DFT results

| Formula | Space group | System | Functional | Result |
|---|---|---|---|---|
| SeSn2Te | - | 2D form, in-plane strain: +1%, biaxial | DFT-LDA | theoretical minimum direct band gap 0.918 eV |
| orthorhombic BiScSe5Sn2 | No. 36 | - | DFT (PBEsol) | V/N 27 Å³ per atom |
| monoclinic O2Sc | No. 12 | - | r²SCAN+rVV10 | theoretical Eg 3.9 eV |
| monoclinic As8Ga3In5 | No. 12 | - | SevenNet-0 (machine-learned potential) | polycrystalline shear modulus in the Voigt-Reuss-Hill approximation 26.08 GPa; Hill Young's modulus EH 68.99 GPa; Poisson's ratio νH in the Hill approximation 0.323; longitudinal wave velocity of the polycrystalline aggregate 3.909 km s⁻¹; isotropic aggregate VS 2.000 km s⁻¹; elastic-constant Debye temperature TD 238.0 K |